Task: estimate the r²SCAN result for triclinic BiLi11O8 [P-1, triclinic].
Answer: net moment 0.00 μB/atom

Task: estimate the r²SCAN result for CdCoO3 [Pnma] (remark: the magnetic order is undecided).
Answer: net moment 0.00 μB/atom

Q: What does r2SCAN+U+rVV10 give for cubic VNa6Br8 [Fm-3m, cubic] (remark: the magnetic order is undecided)?
A: The net moment is 0.20 μB/atom.

Q: What does r2SCAN+rVV10 give for Ra2BaI6 [P-3m1]?
A: The net moment is 0.00 μB/atom.

Q: What does r²SCAN give for triclinic Ag4P2O7 [P1, triclinic]?
A: The net moment is 0.00 μB/atom.

Task: estimate the r²SCAN result for hexagonal NiLaAs [P63/mmc, hexagonal].
Answer: net moment 0.00 μB/atom

Task: estimate the HSE06 result for tetragonal FeCoBi2O6 [P4mm, tetragonal].
Answer: net moment 0.10 μB/atom

Q: What does r²SCAN give for monoclinic Ni3Te2 [P21/m, monoclinic]?
A: The net moment is 0.00 μB/atom.